## ZnAgCaSr (No. 38)
DFT (r2SCAN) results
Ag 4d orbital occupancy per atom: 9.9
centre of gravity of the occupied Ag 4d states with respect to the Fermi energy: -5.15 eV
Zn 3d orbital occupancy per atom: 10
centre of gravity of the occupied Zn 3d states with respect to the Fermi energy: -7.42 eV

## VNpCdO6 (No. 15)
r2SCAN+U results
Cd 4d orbital occupancy per atom: 9.9
centre of gravity of the occupied Cd 4d states with respect to the top of the valence band: -7.56 eV
Np 6d orbital occupancy per atom: 1.5
centre of gravity of the occupied Np 6d states with respect to the top of the valence band: -3.98 eV
Np 5f orbital occupancy per atom: 3.8
centre of gravity of the occupied Np 5f states with respect to the top of the valence band: -1.17 eV

## C12H10N2NiO4 (No. 15)
r2SCAN+rVV10 results
C 2p orbital occupancy per atom: 2.7
centre of gravity of the occupied C 2p states with respect to the top of the valence band: -5.93 eV
O 2p orbital occupancy per atom: 4.7
centre of gravity of the occupied O 2p states with respect to the top of the valence band: -4.36 eV

## RhCoTa2 (No. 123)
DFT (r2SCAN) results
Ta 5d orbital occupancy per atom: 4.0
centre of gravity of the occupied Ta 5d states with respect to the Fermi energy: -2.71 eV
Co 3d orbital occupancy per atom: 7.7
centre of gravity of the occupied Co 3d states with respect to the Fermi energy: -2.72 eV
Rh 4d orbital occupancy per atom: 8.2
centre of gravity of the occupied Rh 4d states with respect to the Fermi energy: -3.19 eV

## SnCrTl2F6 (No. 59)
r2SCAN+U results
Tl 6s orbital occupancy per atom: 1.9
centre of gravity of the occupied Tl 6s states with respect to the top of the valence band: -5.31 eV
Tl 6p orbital occupancy per atom: 0.5
centre of gravity of the occupied Tl 6p states with respect to the top of the valence band: -5.48 eV
Cr 3d orbital occupancy per atom: 4.3
centre of gravity of the occupied Cr 3d states with respect to the top of the valence band: -1.70 eV

## C14H9BrO3S (No. 4)
r2SCAN+rVV10 results
S 3p orbital occupancy per atom: 3.6
centre of gravity of the occupied S 3p states with respect to the top of the valence band: -3.55 eV
Br 4p orbital occupancy per atom: 5.0
centre of gravity of the occupied Br 4p states with respect to the top of the valence band: -2.99 eV

## MgAlF5 (P212121)
DFT (r2SCAN) results
Al 3p orbital occupancy per atom: 0.5
centre of gravity of the occupied Al 3p states with respect to the top of the valence band: -3.24 eV
F 2p orbital occupancy per atom: 5.7
centre of gravity of the occupied F 2p states with respect to the top of the valence band: -1.86 eV

## AlLaH6 (No. 166)
DFT (r2SCAN) results
H 1s orbital occupancy per atom: 1.2
centre of gravity of the occupied H 1s states with respect to the top of the valence band: -2.44 eV